DFT results

SrGeTeO6 (#149) was studied in r²SCAN, where its density equals 5.24 g/cm3, its decomposition energy (negative if stable) equals -58 meV per atom and its E_coh per atom equals 4.75 eV per atom.
Within r²SCAN, PdGa intermetallic (#62) (non-spin-polarized) is found to have a density of 9.34 g/cm3, an E_coh per atom of 4.03 eV per atom and a DOS at the Fermi level of 0.39 per eV per atom.
Within r²SCAN+rVV10, the strontium calcium hafnium oxide Sr3CaHf4O12 (#6) is found to have a density of 7.54 g/cm3, a decomposition energy (negative if stable) of 8 meV per atom and an E_coh per atom of 7.16 eV per atom.
Na7Sr8Mn8FeH48 (#1) was studied in r²SCAN, where its density equals 2.91 g/cm3, its decomposition energy (negative if stable) equals 31 meV per atom and its E_coh per atom equals 2.61 eV per atom.